Computed values

Calculations on In$_{2}$Sc$_{2}$YN$_{5}$ in Imm2 with PET-OMat-S (machine-learned potential) yield a cell volume per atom of 12.8 A^3/atom.

Calculations on ordered Ba$_{0.5}$Ca$_{0.5}$F$_{2}$ in Cmcm with PBEsol yield a lowest zone-center optical phonon frequency (negative if imaginary) of -90.12 cm-1, a relative permittivity ε$_{r}$ (electronic contribution, averaged over directions) of 2.229 and a n$_{avg}$ (long-wavelength limit, mean over directions) of 1.493.

Calculations on stannite HgCu$_{2}$GeTe$_{4}$ with PBEsol yield a lowest zone-center optical phonon frequency (negative if imaginary) of 35.88 cm-1.

With r2SCAN, we obtain for Co2N in Pnnm (+2.4% biaxial strain in the (001) plane) a lowest zone-center optical phonon frequency (negative if imaginary) of 104.6 cm-1.